Computed values

r2SCAN meta-GGA predicts that WMoN2 [Cc] (+1% biaxial strain in the (010) plane) has a density of states within about 0.4 eV of the Fermi level of 0.323 states/eV per atom, an energy relative to the unstrained cell of 4.353 meV/atom and a mean in-plane stress, positive in tension of 6.960 GPa.
GGA-PBEsol predicts that LiCu2F5 [Cmcm] (+1.2% uniaxial strain along [001]) has a density of states within about 0.4 eV of the Fermi level of 0.395 states/eV per atom, a spin polarisation near the Fermi level of -80.92 %, a largest spin moment on one atom of 0.717 μB, an energy relative to the unstrained cell of 0.483 meV/atom and a uniaxial stress, positive in tension of 1.014 GPa.